| compound | space group | system | functional | remark | result |
|---|---|---|---|---|---|
| graphite (C) | P63/mmc | applied [11-20]–[0001] shear of +1.2% | BEEF-vdW | doubtful: it relaxed to a cell whose proportions differ from the given one's by over 8% | E_strained − E_unstrained 0.010 meV atom⁻¹; shear component of the stress tensor 0.020 GPa |
| Ag4TiTe4 | I-42m | -1.5% equibiaxial strain in (110) | GAM | - | E_strained − E_unstrained 2.463 meV atom⁻¹; avg. in-plane stress (+ = tension) -0.661 GPa |
| Pb3Zn2Se5 | R3m | +2% (0001) biaxial strain, out-of-plane dimension fixed | r2SCAN+rVV10 | - | E_strained − E_unstrained 7.392 meV atom⁻¹; avg. in-plane stress (+ = tension) 2.093 GPa |
| KSeO2F | P21/m | +1.6% uniaxial deformation along [100] | PBEsol | - | E_strained − E_unstrained 0.525 meV atom⁻¹; uniaxial stress (+ tensile, − compressive) 0.556 GPa |
| ZnS | P3m1 | applied [0001]–[1-100] shear of +3.6% | Stillinger-Weber (force field) | - | E_strained − E_unstrained 1.707 meV atom⁻¹; shear component of the stress tensor 0.798 GPa |
| V2MoO8 | Cmm2 | uniaxially strained by +2% along [100], zero transverse strain | r2SCAN | - | E_strained − E_unstrained 4.583 meV atom⁻¹; uniaxial stress (+ tensile, − compressive) 5.564 GPa |
| AlGa2P2Sb | Cm | +2% biaxial strain in the (100) plane | AM05 | - | E_strained − E_unstrained 8.344 meV atom⁻¹; avg. in-plane stress (+ = tension) 2.880 GPa |
| WMo3S8 | P-6m2 | +2.25% shear strain between [1-100] and [0001] | PET-OMAD-S+D3(BJ) (machine-learned potential) | - | E_strained − E_unstrained 0.643 meV atom⁻¹; shear component of the stress tensor 0.547 GPa |
| CoAl4 | I4/mmm | applied [110]–[001] shear of +3.38% | PET-OMat-S (machine-learned potential) | - | E_strained − E_unstrained 0.920 meV atom⁻¹; shear component of the stress tensor 0.646 GPa |
| GaNbO4 | C2/m | +1.5% biaxial strain in the (001) plane, other dimensions held | r2SCAN+D3(BJ)-ATM | - | E_strained − E_unstrained 7.533 meV atom⁻¹; avg. in-plane stress (+ = tension) 6.247 GPa |
| InAlPAs | R3m | +2% equibiaxial strain in (0001) | PET-OMat-S (machine-learned potential) | - | E_strained − E_unstrained 8.524 meV atom⁻¹; avg. in-plane stress (+ = tension) 2.632 GPa |
| Ga3TeSe2 | Cm | -1% equibiaxial strain in (001) | rVV10 | - | E_strained − E_unstrained 1.134 meV atom⁻¹; avg. in-plane stress (+ = tension) -0.674 GPa |
| AgBC4N4 | P-43m | +0.75% uniaxial strain along [111] | LDA | - | E_strained − E_unstrained 0.043 meV atom⁻¹; uniaxial stress (+ tensile, − compressive) 0.100 GPa |
| PtMn | P4/mmm | +0.8% uniaxial strain along [001] | HSE06 | - | E_strained − E_unstrained 0.328 meV atom⁻¹; uniaxial stress (+ tensile, − compressive) 0.998 GPa |
| HfS3 | P21/m | +3.6% shear strain between [100] and [010] | r2SCAN+rVV10 | - | E_strained − E_unstrained 3.135 meV atom⁻¹; shear component of the stress tensor 1.370 GPa |
| ordered Ga0.125Al0.875N | Cmmm | +1% equibiaxial strain in (001) | r2SCAN | - | E_strained − E_unstrained 3.514 meV atom⁻¹; avg. in-plane stress (+ = tension) 6.832 GPa |
| Ti4NbCo | P4/mmm | +2.25% shear strain between [001] and [100] | MACE-MPA-0 (machine-learned potential) | doubtful: it relaxed to a cell whose proportions differ from the given one's by over 8% | E_strained − E_unstrained 0.739 meV atom⁻¹; shear component of the stress tensor 0.664 GPa |
| ordered Mg0.5Cd0.5O | R-3m | +1% equibiaxial strain in (0001) | mBEEF | - | E_strained − E_unstrained 1.792 meV atom⁻¹; avg. in-plane stress (+ = tension) 2.762 GPa |
| Y3ScO6 | R-3 | +2% uniaxial strain along [11-20] | r2SCAN | - | E_strained − E_unstrained 3.322 meV atom⁻¹; uniaxial stress (+ tensile, − compressive) 3.779 GPa |
| ordered Ge0.5Si2.5C | Pmm2 | +1.2% uniaxial deformation along [100] | HISS | - | E_strained − E_unstrained 1.704 meV atom⁻¹; uniaxial stress (+ tensile, − compressive) 3.095 GPa |
| ordered Ba0.5Sr0.5O2 | Cmmm | +1% (100) biaxial strain, out-of-plane dimension fixed | r2SCAN+D4 | - | E_strained − E_unstrained 1.810 meV atom⁻¹; avg. in-plane stress (+ = tension) 1.836 GPa |
| Ag2CdSiSe3Te | Cm | +1.5% equibiaxial strain in (100) | r2SCAN | - | E_strained − E_unstrained 2.637 meV atom⁻¹; avg. in-plane stress (+ = tension) 1.061 GPa |
| chalcopyrite CuGaSe2 | I-42d | +2.25% equibiaxial strain in (110) | r2SCAN | - | E_strained − E_unstrained 8.926 meV atom⁻¹; avg. in-plane stress (+ = tension) 2.852 GPa |
| Si2CGe | Pmm2 | -2.25% uniaxial strain along [010] | PBEsol | doubtful: the k-mesh, or the interpolation on it, may be too coarse | E_strained − E_unstrained 3.214 meV atom⁻¹; uniaxial stress (+ tensile, − compressive) -2.724 GPa |